DFT results

Compound  Space group  System  Functional  ΔE vs. the undeformed cell [meV atom⁻¹]  Applied uniaxial stress (σ > 0 for tension) [GPa]
Mn-Fe-Ni compound Mn3Fe3Ni4  #123  +2.4% uniaxial strain along [110]  PET-OMat-S (machine-learned potential)  1.972  2.465
LaNaNbO6Sc  #12  +3% uniaxial strain along [100]  GGA-PBEsol  7.418  6.305